Computed values

Compound	Symmetry	Case	Method	Remark	Result
Ca2PtP	Amm2	-	LDA	-	formation enthalpy -1.05 eV atom⁻¹
Sn5GeSi3C	Cm, monoclinic	under an applied pressure of 1.5 GPa	r²SCAN	without LO-TO splitting	ω_max(Γ) 559 cm-1
In4AlN5	R3m	-	MACE-MPA-0 (machine-learned potential)	-	minimum optical phonon frequency ω_min at the Γ point (imaginary modes negative) 53.80 cm-1
CaSrP	P2/m, monoclinic	-	r2SCAN+D3(BJ)	-	density of electronic states g(E) within roughly 0.4 eV on either side of the Fermi level 0.456 states/eV per atom; frequency of the highest optical mode at Γ in the computed cell 288.6 cm-1; ΔE_mix vs. R-3m Sr2P and R-3m Ca2P 2.935 meV per atom
ordered Ge0.25Si0.75	P-4m2, tetragonal	under biaxial strain of -0.75% in the (001) plane	sX-LDA	-	calculated Eg^dir 0.911 eV
Ga2Ru2YC	P4/mmm, tetragonal	-	r²SCAN	-	formation enthalpy -0.49 eV atom⁻¹
AgLiO2	Pmna, orthorhombic	-	LDA	-	formation enthalpy -1.05 eV atom⁻¹
ordered ZnSe0.75Te0.25	R3m, rhombohedral	-	r²SCAN	-	electron band mass 0.12 mₑ
ordered Mg0.25Cd0.75S0.75Se0.25	Pm, monoclinic	-	MS1	-	V/N 25.8 Å³/atom
InAuAg2	P4/mmm, tetragonal	-	HISS	-	V/N 18.4 Å³/atom
PdGa2F6	Fm-3m	-	DD-RSH-CAM	-	calculated band gap Eg 3.95 eV
Al3Cu2Ir	P-3m1, trigonal	-	rev-vdW-DF2	-	V/N 13.4 Å³/atom